Crystal & Case & Theory & Remark & Initial-state energy (molecule next to the bond) referenced to the free gas and the bare glass [eV] \\
\hline
hydrogenated amorphous silicon, with 10% H (modelled as H12Si108) & reaction Si-H + CH3OH → Si-OCH3 + H2 of one molecule with one Si-H bond, at one 1.5 Å bond picked as typical, with the attacked Si bonded to H at 1.50, Si at 2.33, Si at 2.35 and Si at 2.48 Å, and the leaving H to 1 Si & rev-vdW-DF2 on r2SCAN+rVV10 geometries & not checked against measurements; a learned potential made the glass; some cells of the glass have a lower form & -0.14 \\
B- and P-doped silica glass with B:P:Si = 3:2:14 (simulated as Si$_{28}$B$_6$P$_4$O$_{75}$) & reaction B-O + CH3OH → B-OCH3 + H-O of one molecule with one B-O bond, single site chosen for a low-energy product: bond length 1.35 Å, B under attack bound to 3 O, departing O bound to 1 B and 1 Si with a bond angle of 155° & rev-vdW-DF2 on r2SCAN+rVV10 geometries & not checked against measurements; the glass is a bond-switching model & -0.58 \\
amorphous SiC:H dielectric whose H atomic fraction is 42% (represented by Si$_{40}$C$_{44}$H$_{60}$) & reaction Si-Si + H2S → Si-SH + H-Si of one molecule with one Si-Si bond, at a representative 2.31 Å Si–Si bond, attacked Si coordinated by 1 H, 2 C and 1 Si, leaving Si by 2 C and 2 Si at 103°, 113° and 114° to the bond & r2SCAN+rVV10 & not checked against measurements; the glass is a bond-switching model & 0.29 \\
Si$_{32}$C$_{16}$O$_{48}$H$_{32}$ supercell representing OSG (SiCOH) with one CH$_2$ bridge per three oxygen bridges & reaction Si-C + HBr → Si-Br + H-C of one molecule with one Si-C bond, 1.87 Å bond selected for a low-energy activated complex, first shell of 2 O and 2 C for the attacked Si, 2 H and 2 Si for the leaving C, Si–C–neighbor angles 108°, 108°, 120° & r2SCAN+rVV10 & not checked against measurements; the glass is a bond-switching model & -0.17 \\
amorphous GeS2 & reaction Ge-S + NH3 → Ge-NH2 + H-S of one molecule with one Ge-S bond, at one 2.21 Å bond picked as typical, with the attacked Ge bonded to 4 S, and the leaving S to 2 Ge at an angle of 99° to the bond & r2SCAN+rVV10 & not checked against measurements; a learned potential made the glass & -0.69 \\
OSG network (SiCOH) of composition Si$_{30}$C$_{10}$O$_{55}$H$_{30}$ with a third as many CH3 groups as silicon atoms & reaction Si-CH3 + H2S → Si-SH + CH4 of one molecule with one Si-CH3 bond, scission of a representative 1.84 Å bond, with 3 O and 1 C around the attacked silicon and 3 H and 1 Si around the leaving carbon, whose other bonds lie 107°, 113° and 114° from it & r2SCAN+rVV10 & not checked against measurements; the glass is a bond-switching model & -0.42 \\